Simulation summary

| Crystal | Space group | Functional | Shear modulus [GPa] | Young's modulus [GPa] |
|---|---|---|---|---|
| hexagonal DyMgAg | P-62m | DFT (r2SCAN) | 19 | 52 |